Simulation summary

Task: estimate the r2SCAN+SOC result for the neutral point defect V(Mg) (5-fold site) in RhMg4Ca [Pmma, No. 51] (supercell size: 24 atoms).
Answer: mean density of states in a window of roughly ±0.4 eV centred on EF 0.503 states/eV per atom

Q: What does TPSS give for GaCrMn [Fmm2, No. 42]?
A: The mean density of states in a window of roughly ±0.4 eV centred on EF is 0.723 states/eV per atom.

Q: What does HSE06 give for Ni substituting for Ir in Ti6IrBi [Pm-3] (1 in 4)?
A: The mean density of states in a window of roughly ±0.4 eV centred on EF is 0.622 states/eV per atom.

Task: estimate the rev-vdW-DF2 result for TaPt2Se2S3Te [Cm].
Answer: mean density of states in a window of roughly ±0.4 eV centred on EF 0.325 states/eV per atom and ΔE_mix vs. Cm TaPt2Se5Te and Cm TaPt2S5Te -28.69 meV/atom

Q: What does vdW-DF-cx give for the neutral point defect V(Cu) (site 3 of 3) in Al8Cu3Ru [C222, No. 21] (supercell size: 36 atoms)?
A: The mean density of states in a window of roughly ±0.4 eV centred on EF is 0.420 states/eV per atom.

Q: What does HSE06 give for CoHfSi [Pnma, No. 62]?
A: The mean density of states in a window of roughly ±0.4 eV centred on EF is 0.463 states/eV per atom.

Task: estimate the r2SCAN+D3(BJ) result for AlAg5 [P4/mmm, No. 123].
Answer: mean density of states in a window of roughly ±0.4 eV centred on EF 0.265 states/eV per atom

Task: estimate the r2SCAN result for the point defect Sb(Sn) in ordered Si0.5Ge0.25Sn0.25 [Imm2, No. 44] (1 of 8 replaced).
Answer: mean density of states in a window of roughly ±0.4 eV centred on EF 0.182 states/eV per atom

Task: estimate the r2SCAN result for the point defect C(B) in Rh9La3B2Ge [P-3m1, No. 164] (x_C = 16.7%).
Answer: mean density of states in a window of roughly ±0.4 eV centred on EF 0.531 states/eV per atom

Q: What does PBEsol give for the point defect As(Ge) in Cu2Au3Ge [P4/mmm, No. 123] (1 of 4 replaced) (remark: doubtful)?
A: The mean density of states in a window of roughly ±0.4 eV centred on EF is 0.339 states/eV per atom.

Q: What does PBEsol give for the point defect Hf(W) (site 2 of 7) in W11NbTa4 [P-4m2, No. 115] (x_Hf = 4.55%)?
A: The mean density of states in a window of roughly ±0.4 eV centred on EF is 0.529 states/eV per atom.

Q: What does OFR2 give for NbLa2MgO6 [R-3, No. 148]?
A: The mean density of states in a window of roughly ±0.4 eV centred on EF is 0.418 states/eV per atom.

Q: What does r2SCAN+SOC give for the point defect Sr(Ca) in ZnCuPdCa [R3m, No. 160] (1 of 8 replaced)?
A: The mean density of states in a window of roughly ±0.4 eV centred on EF is 0.395 states/eV per atom.

Q: What does r2SCAN give for the neutral point defect Xe(i) in ZrHfGe2As2 [P4mm, No. 99] (supercell size: 24 atoms)?
A: The mean density of states in a window of roughly ±0.4 eV centred on EF is 0.280 states/eV per atom.

Task: estimate the LDA result for the neutral point defect In(Al) in AlInPSb [P2_1/m, No. 11] (supercell size: 32 atoms).
Answer: mean density of states in a window of roughly ±0.4 eV centred on EF 0.333 states/eV per atom

Q: What does PBEsol give for the point defect Pb(Si) (next to 4 C) in Sn2Si3C2Ge3 [I-4m2, No. 119] (1 of 15 replaced)?
A: The mean density of states in a window of roughly ±0.4 eV centred on EF is 0.165 states/eV per atom.

Task: estimate the HSE06 result for the neutral point defect Ge(Mg) in La2MgGe2 [P4/mbm, No. 127] (supercell size: 30 atoms).
Answer: mean density of states in a window of roughly ±0.4 eV centred on EF 0.287 states/eV per atom

Task: estimate the rev-vdW-DF2 result for AgCu8Se6 [R-3].
Answer: mean density of states in a window of roughly ±0.4 eV centred on EF 0.544 states/eV per atom

Task: estimate the PBEsol result for BaGaSnSb3 [P21/m].
Answer: mean density of states in a window of roughly ±0.4 eV centred on EF 0.253 states/eV per atom, VRH shear modulus G 15.07 GPa, VRH Young's modulus 38.39 GPa, Voigt-Reuss-Hill Poisson ratio ν_VRH 0.273, longitudinal sound speed in the polycrystalline material 2.828 km s⁻¹ and transverse wave speed cT in a polycrystalline solid 1.580 km s⁻¹

Task: estimate the PBEsol result for NiPd2CoFe4 [P4/mmm, No. 123].
Answer: mean density of states in a window of roughly ±0.4 eV centred on EF 0.956 states/eV per atom, spin polarization near EF -42.64 % and largest local spin magnetic moment μ_spin 2.753 Bohr magnetons

Q: What does PBEsol give for the neutral point defect V(Ag) in ZnAgCaSi2 [I-4m2, No. 119] (supercell size: 25 atoms)?
A: The mean density of states in a window of roughly ±0.4 eV centred on EF is 0.237 states/eV per atom.

Q: What does vdW-DF3-opt2 give for ordered GaP0.5As0.5 [P4/mmm, No. 123]?
A: The mean density of states in a window of roughly ±0.4 eV centred on EF is 0.509 states/eV per atom.

Q: What does PBEsol give for a neutral Pu vacancy in PuIn3 [Pm-3m] (32-atom cell)?
A: The mean density of states in a window of roughly ±0.4 eV centred on EF is 1.486 states/eV per atom, the spin polarization near EF is 0.91 %, the total spin moment ms of the cell is 4.773 Bohr magnetons and the largest local spin magnetic moment μ_spin is 5.254 Bohr magnetons.

Q: What does HSE06 give for the neutral point defect La(Ru) in RhRuLaAs2 [I-4m2, No. 119] (supercell size: 25 atoms)?
A: The mean density of states in a window of roughly ±0.4 eV centred on EF is 0.372 states/eV per atom.